m-HfO2 (001) slab in vacuum (P21/c, 6 cation layers), under -3% biaxial strain, clean surfaces; r2SCAN+rVV10 (remark: not checked against measurements; the k-mesh can miss a band edge); ionisation energy (mean of both faces) 7.73 eV; electron affinity (mean of both faces) 3.38 eV; calculated band gap (counting any surface states) 4.3 eV
freestanding Hf0.5Zr0.5O2 membrane with (001) faces and 12 cation layers, derived from the polar oIII polymorph (Pca2_1), polar axis [001], Hf planes alternating with Zr planes, adsorbed F⁻ (positive face) and F on O sites (negative face), each at a coverage of 1 per 26 Å²; one-shot HSE06 on r2SCAN+rVV10 orbitals and geometries (remark: not checked against measurements; the k-mesh can miss a band edge); ionisation energy (polarization's positive face) 7.61 eV; ionisation energy (polarization's negative face) 8.07 eV; electron affinity (polarization's positive face) 2.26 eV; electron affinity (polarization's negative face) 2.72 eV; calculated band gap (counting any surface states) 5.3 eV